Cu2HgSiSTe3 (Cm) | PBEsol | bulk modulus K: 59 GPa
Zr8In4Cd3Ga (I4/mmm) | vdW-DF3-opt2 (remark: doubtful: it includes the strain energy of another functional's geometry) | E_f: -0.30 eV/atom